Calculated properties

bare Mo(110) surface, reaction Si(OH)(OtBu)3 → Si(OtBu)3* + OH* (Si(OH)(OtBu)3 = tris(tert-butoxy)(hydroxy)silane) at a full inhibitor layer of butanethiol (bound by BuSH → C4H9S* + ½ H2; 5.9 per nm²), less one molecule per cell,, 1.54 nm² cell, gas at 10 Pa / transition-state theory on optB88-vdW//r²SCAN+rVV10 (remark: not checked against measurements; a structure isn't fully relaxed; a surface atom is drawn up, over an unknown barrier; from a constrained structure, not a true saddle; with estimated vibrations) / Arrhenius activation energy for reaction from the adsorbed state (250 °C) 7.38 eV / log10 of the first-order rate constant for reaction of the adsorbed species, in s⁻¹, at 250 °C -58.9 / log10 of the reaction probability per surface collision at 250 °C -69.7
bare TiN(100), reaction [C4H10N]* + Mo(CO)6 → [C4H10N]Mo(CO)5* + CO at a full inhibitor layer of butylamine (bound by BuNH2 → C4H10N* + ½ H2; 5.6 per nm²), 1.78 nm² cell, gas at 10 Pa / transition-state theory on r²SCAN+rVV10 (remark: not checked against measurements; from a constrained structure, not a true saddle; its electronic state is in doubt; with estimated vibrations) / Arrhenius activation energy for reaction from the adsorbed state (250 °C) 3.58 eV / log10 of the prefactor of the reaction from the adsorbed state in s⁻¹ at 250 °C 10.6 / log10 of the first-order rate constant for reaction of the adsorbed species, in s⁻¹, at 250 °C -23.9
bare Cu(111) surface, reaction Hf(NMe2)4 → C8H23HfN4* + H* (by C-H scission; Hf(NMe2)4 = tetrakis(dimethylamido)hafnium) at a full inhibitor layer of butyltrihydroxysilane (bound by Si(nBu)(OH)3 → SiC4H11O3* + ½ H2; 5.4 per nm²), 1.48 nm² cell, gas at 10 Pa / transition-state theory on rev-vdW-DF2//r²SCAN+rVV10 (remark: not checked against measurements; a surface atom is drawn up, over an unknown barrier; from a constrained structure, not a true saddle; the reference layer relaxed to a lower form; with estimated vibrations) / Arrhenius activation energy for reaction from the adsorbed state (250 °C) 3.15 eV / log10 of the first-order rate constant for reaction of the adsorbed species, in s⁻¹, at 250 °C -20.4 / log10 of the reaction probability per surface collision at 250 °C -36.2
bare Ta(110), reaction SiMe3(NMe2) → C5H14NSi* + H* (by C-H scission; SiMe3(NMe2) = (dimethylamino)trimethylsilane), 1.23 nm² cell, gas at 10 Pa / transition-state theory on r²SCAN+rVV10 (remark: this method missed its lab check on sticking probabilities) / Arrhenius activation energy for reaction from the adsorbed state (250 °C) 0.21 eV / log10 of the prefactor of the reaction from the adsorbed state in s⁻¹ at 250 °C 11.5 / log10 of the first-order rate constant for reaction of the adsorbed species, in s⁻¹, at 250 °C 9.5 / log10 k$_{r}$ (reverse reaction, k$_{r}$ in s⁻¹) at 250 °C -6.9 / log10 of the reaction probability per surface collision at 250 °C 0.0